## amorphous In-Ga-Zn oxide (In:Ga:Zn = 3:1:2), In atom (bonded to 6 O at 2.05 to 2.41 Å), defect-free, quenched sample 4
LAK on r²SCAN geometries results
remark: such values missed their lab check, which had only other elements; a learned potential made the glass; the sign means little, as η is near 1
C_Q (e²qQ/h) of ¹¹⁵In: -304 MHz

## vacant O site in amorphous In–Ga–Zn oxide (In:Ga:Zn = 2:1:1), 171-atom sample no. 5
HSE06 (relaxed in HSE06) results
remark: a learned potential made the glass; not checked against measurements
activation energy for long-range migration out of the deepest trap site, charge +2: 1.45 eV